Simulation summary

- Sn4GeSi3 (R3m), at a (0001) biaxial strain of +1%: PBEsol DOS near E_F (about ±0.4 eV) 0.204 states/eV per atom
- W2GeSi3 (Cm), Ga atom occupying a Ge lattice site, 25% Ga substitution: PBEsol DOS near E_F (about ±0.4 eV) 0.209 states/eV per atom
- TaNbW2S8 (Pmm2): PBE+D3(BJ) (remark: doubtful) DOS near E_F (about ±0.4 eV) 0.343 states/eV per atom
- RhIrO4 (Cmmm), neutral missing O atom (next to 2 Ir and 1 Rh), 24-atom host supercell: PBE DOS near E_F (about ±0.4 eV) 0.514 states/eV per atom
- Sn2Si4C3Ge3 (P3m1): PBE DOS near E_F (about ±0.4 eV) 0.113 states/eV per atom
- SnGe3 (P3m1): PBE DOS near E_F (about ±0.4 eV) 0.107 states/eV per atom, highest zone-center phonon frequency of the computed cell 250.0 1/cm
- TaW2MoSe8 (Pmm2): GFN1-xTB (tight binding) DOS near E_F (about ±0.4 eV) 0.288 states/eV per atom
- VSiC2 (P3m1): PBE DOS near E_F (about ±0.4 eV) 0.518 states/eV per atom, electron spin polarization in an energy window around E_F 13.59 %, maximum local spin moment 0.510 μ_B
- PtPdSi (I-4m2): TPSS DOS near E_F (about ±0.4 eV) 0.418 states/eV per atom
- Ru11Pt (Pmm2), Fe atom occupying a Ru lattice site (site 1 of 7), 9.09% Fe substitution: r2SCAN DOS near E_F (about ±0.4 eV) 0.868 states/eV per atom, electron spin polarization in an energy window around E_F 4.32 %, total spin moment m_s of the cell 2.564 μ_B, maximum local spin moment 2.985 μ_B
- CoPtSi4 (P4/mmm): PBEsol DOS near E_F (about ±0.4 eV) 0.217 states/eV per atom
- Ga3In2Sb5 (R3m), neutral missing Sb atom (site 1 of 5), 30-atom host supercell: PBEsol DOS near E_F (about ±0.4 eV) 0.200 states/eV per atom
- B2 cobalt aluminide: PW91 (remark: doubtful) DOS near E_F (about ±0.4 eV) 0.419 states/eV per atom
- MoCoNiSi3 (R3m): revPBE (remark: doubtful: the average over energy may be far from the value at the Fermi level itself, and can even change the other way) DOS near E_F (about ±0.4 eV) 0.533 states/eV per atom
- Mn3Ir (P63/mmc), Mo atom occupying a Mn lattice site, 8.33% Mo substitution: PBE (remark: doubtful) DOS near E_F (about ±0.4 eV) 1.145 states/eV per atom, electron spin polarization in an energy window around E_F -1.53 %, maximum local spin moment 1.142 μ_B
- TaNb3AsP3 (Pmm2): PBEsol (remark: doubtful: the average over energy may be far from the value at the Fermi level itself, and can even change the other way) DOS near E_F (about ±0.4 eV) 0.260 states/eV per atom
- TaNbN2 (Pmm2): SCAN DOS near E_F (about ±0.4 eV) 0.072 states/eV per atom
- CoCu5 (P-3m1), Pd substituting for Cu (site 1 of 3), 20% Pd: rSCAN DOS near E_F (about ±0.4 eV) 0.517 states/eV per atom, electron spin polarization in an energy window around E_F -40.08 %, total spin moment m_s of the cell 2.173 μ_B, maximum local spin moment 2.056 μ_B
- HfNbS4 (P2/m), Sb substituting for Nb, 1 in 4: PBE+D3(BJ) DOS near E_F (about ±0.4 eV) 0.274 states/eV per atom
- ZrWC2 (P-6m2), Hf atom occupying a Zr lattice site, 25% Hf substitution: LDA (VWN) DOS near E_F (about ±0.4 eV) 0.577 states/eV per atom
- BaPt5 (P6/mmm), Ag substituting for Pt (6-fold site), 10% Ag: SCAN (remark: doubtful: the average over energy may be far from the value at the Fermi level itself, and can even change the other way) DOS near E_F (about ±0.4 eV) 0.557 states/eV per atom
- HfZr2TiN4 (P2/m), S substituting for N (next to 2 Hf, 1 Ti and 3 Zr), 12.5% S: r2SCAN DOS near E_F (about ±0.4 eV) 0.322 states/eV per atom
- gamma-molybdenum monocarbide (P-6m2), neutral interstitial N atom, 36-atom host supercell: r2SCAN+rVV10+SOC DOS near E_F (about ±0.4 eV) 0.207 states/eV per atom
- Sr2SbVO6 (Fm-3m): r2SCAN (remark: doubtful) DOS near E_F (about ±0.4 eV) 0.331 states/eV per atom, electron spin polarization in an energy window around E_F 100 %
- Fe3Co2Ni (P4/mmm): LDA DOS near E_F (about ±0.4 eV) 1.205 states/eV per atom, electron spin polarization in an energy window around E_F -57.70 %, maximum local spin moment 2.563 μ_B
- Sr-122 (SrFe2As2) (I4/mmm): PW91 (remark: doubtful) DOS near E_F (about ±0.4 eV) 0.752 states/eV per atom
- SrPd3O4 (Pm-3n): PBEsol DOS near E_F (about ±0.4 eV) 0.217 states/eV per atom
- gamma-platinum dibismuthide: PBEsol DOS near E_F (about ±0.4 eV) 0.415 states/eV per atom
- WC-type niobium nitride: r2SCAN+rVV10 (remark: doubtful) DOS near E_F (about ±0.4 eV) 0.098 states/eV per atom
- Hf4ZrN5 (C2/m), C substituting for N (site 3 of 3), 1 in 15: r2SCAN DOS near E_F (about ±0.4 eV) 0.282 states/eV per atom
- IrWO5 (Amm2): PBEsol DOS near E_F (about ±0.4 eV) 0.284 states/eV per atom
- TiTaSi4 (Amm2), neutral missing Si atom (site 3 of 4), 30-atom host supercell: r2SCAN DOS near E_F (about ±0.4 eV) 0.285 states/eV per atom